{"compound": "Co2NiPt", "space_group": "#123", "method": "PBEsol+SOC", "N(E) within ~0.2 eV of E_F [states/eV per atom]": 1.053, "largest on-site spin moment [μB]": 1.737, "maximum magnitude of the site-projected orbital moment [μB]": 0.094}
{"compound": "cubic NiP2", "space_group": "Pa-3", "method": "r²SCAN", "lattice parameter a [angstrom]": 5.436, "density [g/cm³]": 4.988, "average distance from each atom to its closest neighbor [angstrom]": 2.205, "experiment": "a = 5.471 Å (pyrite, single crystal), density 4.7 g/cm³ (pyrite)"}
{"compound": "titanium(III) oxyfluoride", "space_group": "#92", "method": "LDA", "net magnetization [μB/atom]": 0.2}
{"compound": "CdHgMgS3", "space_group": "#21", "method": "GGA-PBEsol", "calculated band gap [eV]": 1.1}
{"compound": "CsI10P2Rb3", "space_group": "#25", "method": "HSE", "ΔE_f [eV atom⁻¹]": -0.9}
{"compound": "CH8N4O4Te", "space_group": "#2", "system": "+2% biaxial strain in the (100) plane", "method": "RS-DDH", "calculated lowest direct bandgap [eV]": 6.237}
{"compound": "CoIn2PbO6", "space_group": "R3", "method": "GGA-PBEsol", "calculated band gap [eV]": 0.0}
{"compound": "manganese(II) hydride", "space_group": "#139", "method": "PBEsol+DMFT", "remark": "not the ground state", "calculated band gap [eV]": 0.0}
{"compound": "Ag2Al3", "space_group": "I4/mmm", "method": "PET-OMat-S (machine-learned potential)", "cell volume per atom [Å³/atom]": 17}
{"compound": "Ge9Si2Sn", "space_group": "#115", "method": "HSE", "remark": "doubtful: it includes the strain energy of another functional's geometry", "ΔE_f [eV atom⁻¹]": 0.0}
{"compound": "NaLiH2S2", "space_group": "Pm", "method": "SCAN", "remark": "doubtful: it includes the strain energy of another functional's geometry", "ΔE_f [eV atom⁻¹]": -0.8}
{"compound": "S4TaV", "space_group": "#12", "method": "rVV10", "N(E) within ~0.4 eV of E_F [states/eV per atom]": 0.448, "spin polarization near the Fermi level [%]": -27.85, "largest on-site spin moment [μB]": 1.052}
{"compound": "CaNiAl4Ge2", "space_group": "R-3m", "method": "GGA-PBEsol", "ΔE_f [eV atom⁻¹]": -0.4}
{"compound": "MoNb2V", "space_group": "#123", "method": "MACE-MPA-0 (machine-learned potential)", "single-crystal elastic constant C44 [GPa]": 13.20, "Hill-averaged Poisson ratio": 0.409, "longitudinal sound velocity v_l (polycrystalline) [km s⁻¹]": 5.303, "shear sound speed (polycrystalline) [km s⁻¹]": 2.080, "Debye temperature (elastic) [K]": 276.1}
{"compound": "YbPd2", "space_group": "Fd-3m", "method": "GGA-PBEsol", "cell volume per atom [Å³/atom]": 18}
{"compound": "Mo5Ni2Ru3", "space_group": "#8", "method": "GGA-PBEsol", "ΔE_f [eV atom⁻¹]": 0.1}
{"compound": "HfN7Nb5V", "space_group": "#107", "method": "MACE-MPA-0 (machine-learned potential)", "cell volume per atom [Å³/atom]": 11}
{"compound": "Ge2PbC2", "space_group": "Ima2", "method": "r²SCAN", "cell volume per atom [Å³/atom]": 18}
{"compound": "CaHfNb2O8", "space_group": "#119", "method": "MACE-MPA-0 (machine-learned potential)", "remark": "without LO-TO splitting", "highest-frequency Γ mode without LO–TO splitting [cm-1]": 882}
{"compound": "TeZr3", "space_group": "#82", "method": "r²SCAN", "cell volume per atom [Å³/atom]": 23}
{"compound": "Al6CoCu3Ni2", "space_group": "#6", "method": "HSE", "remark": "doubtful: it includes the strain energy of another functional's geometry", "ΔE_f [eV atom⁻¹]": -0.5}
{"compound": "Al5Cu2Ir2Ni", "space_group": "#8", "system": "+1.5% biaxial strain in the (010) plane", "method": "HSE12s", "N(E) within ~0.2 eV of E_F [states/eV per atom]": 0.300}
{"compound": "Ag3CuO12V4", "space_group": "#71", "system": "-3% biaxial strain in the (001) plane", "method": "GGA-PBEsol", "cell volume per atom [Å³/atom]": 10}
{"compound": "Tl2TeCl4Br2", "space_group": "I4/mmm", "method": "r²SCAN", "calculated band gap [eV]": 2.3}